Within HSE06+D3, K3 Rb3 Se13 Sn3 Zn4 (R3m) is found to have a formation energy of -0.91 eV/atom.
NaSn2VO6 (P21/c) was studied in r2SCAN+U, where its formation energy equals -1.98 eV/atom.
Cs7 Ge4 Hg4 Te16 Yb1 (P1) was studied in HSEsol, where its formation energy equals -0.63 eV/atom.
barium rhodate (C2/m) was studied in r2SCAN, where its formation energy equals -1.86 eV/atom.
rubidium copper oxide (RbCu3O2) (P-3m1) was studied in r2SCAN, where its formation energy equals -0.79 eV/atom.
CaAs2P (P-1) was studied in r2SCAN+rVV10, where its formation energy equals -0.69 eV/atom.
Within r2SCAN, ScVO4 (P2) (no spin) is found to have a formation energy of -3.03 eV/atom.
LaAg4Ga2 (Cmmm) was studied in r2SCAN, where its formation energy equals -0.32 eV/atom.
intermetallic Y2Ir3Al5 (Ibam) was studied in r2SCAN, where its formation energy equals -0.94 eV/atom.
Within r2SCAN, intermetallic Hf4Rh5Ir (C2/m) is found to have a formation energy of -0.95 eV/atom.
copper mercury tin telluride (Cu2HgSnTe4) (I-4) was studied in r2SCAN+rVV10, where its formation energy equals -0.16 eV/atom.
Cu8CoMn7O16 (P-1) was studied in r2SCAN+U, where its formation energy equals -1.43 eV/atom.
Within r2SCAN, intermetallic Rh7Sn (Fm-3m) is found to have a formation energy of -0.14 eV/atom.
Within r2SCAN+rVV10, Mg5 S4 Se1 (R-3m) is found to have a formation energy of -1.65 eV/atom.
Within r2SCAN+rVV10, cadmium zinc selenide (CdZn2Se3) (Cc) is found to have a formation energy of -0.79 eV/atom.
NaHf2N3 (P-3m1) was studied in r2SCAN, where its formation energy equals -1.66 eV/atom.